| Crystal | Space group | Method | Remark | Total magnetic moment per atom [μ_B/atom] |
|---|---|---|---|---|
| ZnAlSbSe | No. 25 | DFT-HSE06 | - | 0.00 |
| Th2(CN2)N2 | Immm | DFT-r2SCAN | - | 0.00 |
| BaSrSb | I4/mmm | r2SCAN+rVV10 | - | 0.00 |
| Li2ZnF4 | R-3 | DFT-r2SCAN | - | 0.00 |
| Na<sub>2</sub>TlBiSe<sub>4</sub> | No. 166 | DFT-r2SCAN | - | 0.00 |
| Li3PH2 | P4mm | r2SCAN+rVV10 | - | 0.00 |
| LaBe<sub>2</sub>Si<sub>2</sub> | No. 139 | r2SCAN+rVV10 | - | 0.00 |
| rubidium tetrafluoroaurate(III) (RbAuF<sub>4</sub>) | No. 140 | DFT-r2SCAN | - | 0.00 |
| Rb<sub>2</sub>AgI<sub>3</sub> | No. 189 | DFT-r2SCAN | - | 0.00 |
| BaTaNbO<sub>6</sub> | No. 99 | DFT-r2SCAN | - | 0.00 |
| chalcopyrite copper thiogallate | No. 122 | r2SCAN+rVV10 | - | 0.00 |
| Zr<sub>2</sub>HS<sub>3</sub>Cl<sub>3</sub> | No. 8 | r2SCAN+rVV10 | - | 0.00 |
| NaBF4 | I-42m | DFT-r2SCAN | - | 0.00 |
| K<sub>2</sub>NiB<sub>2</sub>S<sub>5</sub> | No. 13 | DFT-r2SCAN | - | 0.00 |
| Ga<sub>7</sub>As<sub>5</sub>Se<sub>2</sub>Br<sub>2</sub> | No. 44 | r2SCAN+rVV10 | - | 0.00 |
| Li<sub>2</sub>CaSi<sub>3</sub> | No. 13 | DFT-r2SCAN | - | 0.00 |
| Pd5Hg4Sb | P4/mmm | DFT-PBEsol | - | 0.00 |
| CsBaIrH<sub>6</sub> | No. 216 | DFT-r2SCAN | - | 0.00 |
| K2ZnGeS4 | I-4 | DFT-r2SCAN | - | 0.00 |
| CrTi<sub>2</sub>Te<sub>4</sub> | No. 12 | r2SCAN+rVV10 | - | 0.86 |
| HgZnGeS<sub>4</sub> | No. 82 | DFT-r2SCAN | - | 0.00 |
| LaYCd<sub>2</sub>In<sub>2</sub> | No. 156 | DFT-PBEsol | - | 0.00 |
| Ba4Ti5P2O9 | P4/mmm | DFT-r2SCAN | the magnetic order is undecided | 0.05 |
| NbPdSi | No. 62 | DFT-PBE | - | 0.00 |
| CaAu | No. 63 | r2SCAN+rVV10 | - | 0.00 |
| RbSn2F3 | P-3m1 | r2SCAN+rVV10 | - | 0.00 |
| CaBe<sub>2</sub>As<sub>2</sub> | No. 164 | DFT-r2SCAN | - | 0.00 |
| Tl<sub>2</sub>AsF<sub>5</sub> | No. 42 | vdW-DF-cx | - | 0.00 |
| In<sub>2</sub>(NO<sub>2</sub>)Cl<sub>5</sub> | No. 5 | rev-vdW-DF2 | - | 0.00 |
| TiTcRuSb | No. 129 | r2SCAN+rVV10 | - | 0.00 |
| PTeBr<sub>9</sub> | No. 46 | r2SCAN+D4 | - | 0.00 |
| LaPtGe | No. 109 | DFT-r2SCAN | - | 0.00 |